First-principles data

Compound	Case	Functional	Remark	Result
MoS2-WS2-MoS2 sandwich structure with AbA-BaB-AbA stacking order	anion positions in capital letters, lowest plane first, strained to remove the lattice mismatch	r²SCAN+rVV10	not checked against measurements	valence band maximum relative to the vacuum above (at Γ) -5.496 eV; share of the valence band maximum on layer 1 from the bottom 18 %; share of the valence band maximum on layer 2 from the bottom 65 %; share of the valence band maximum on layer 3 from the bottom 18 %; conduction band minimum relative to the vacuum above (at K) -4.387 eV; share of the conduction band minimum on layer 1 from the bottom 50 %
3-layer stack of BN in Ab Bc Cb stacking	sites labeled bottom to top, uppercase for anions and lowercase for cations	LDA	not checked against measurements	valence band maximum relative to the vacuum above -5.987 eV; conduction band minimum relative to the vacuum above -1.926 eV